Calculated properties

When NaGaS2 (I-42d, No. 122) (lattice parameters set to AgGaS2 values) is calculated with LDA, the conduction-band effective mass is 0.30 m_0.

We ran PBEsol on Cd2Zn2SeTe3 (Pmm2, No. 25) and found that its conduction-band effective mass is 0.07 m_0.